Calculated properties

When the BaRhGe3(100) surface (I4mm) (11.3 Å film) is calculated with DFT (r2SCAN), the mean distance to the nearest neighbour is 2.655 Å, the distance between the film's outermost nuclei is 9.330 Å and the shortest distance between two atoms is 2.417 Å.
When TaAs2 (I4/mmm) is calculated with r²SCAN+SOC, the calculated band gap is 0.00 eV.